Simulation summary

KLiYCl₅ in C2/c, no. 15 was studied in r2SCAN+rVV10, where its 3p-projected electron count per K site in the occupied bands equals 6.0, its occupied K 3p band centre relative to the VBM equals -10.93 eV, its 4d-projected electron count per Y site in the occupied bands equals 1.6, its 3p-projected electron count per Cl site in the occupied bands equals 5.6 and its occupied Cl 3p band centre relative to the VBM equals -1.01 eV.

Within r2SCAN, La₂Ni₄RhSb₃ in P-4m2, no. 115 is found to have a 5d-projected electron count per La site in the occupied bands of 2.3, a barycentre of the filled part of the La 5d band referenced to the Fermi energy of -2.62 eV, a 4f-projected electron count per La site in the occupied bands of 0.2, a barycentre of the filled part of the La 4f band referenced to the Fermi energy of -1.81 eV, a 3d-projected electron count per Ni site in the occupied bands of 8.9 and a barycentre of the filled part of the Ni 3d band referenced to the Fermi energy of -1.80 eV.